Simulation summary

compound & symmetry & case & functional & remark & change in the relaxed work of separation per Ni atom (its segregation energy from the crystal to the new surface, negative if it embrittles) [eV] & relative change in the relaxed work of separation (from the pure crystal's) [%] \\
\hline
Co & P63/mmc & cleavage through a sheet of Ni on Co sites in the (0001) plane, 4.78 Ni per nm² or 1 per 4 primitive cells of the plane, neutral cell, cut between atomic planes 1.98 Å apart & DFT (PBEsol) & this method missed its lab check & -0.08 & -1.2 \\
Fe & Im-3m & cleavage through a sheet of Ni on Fe sites in the (110) plane, 4.55 Ni per nm² or 1 per 4 primitive cells of the plane, neutral cell, cut between atomic planes 1.97 Å apart & RPBE on rescaled PBEsol geometries & the same calculation in PBEsol missed its lab check & -0.38 & -6.0 \\